First-principles data

gas-phase dissociation SiH2(NMe3) → SiH2 + NMe3
functional: r2SCAN-D4//ωB97X-D3(BJ)
remark: not checked against measurements
bond cleavage energy at 0 K: 1.49 eV

gas-phase dissociation PH2(NEt2) → PH(NEt2) + H
functional: CCSD(T)//ωB97X-D3(BJ)
remark: not checked against measurements
bond cleavage energy at 0 K: 3.10 eV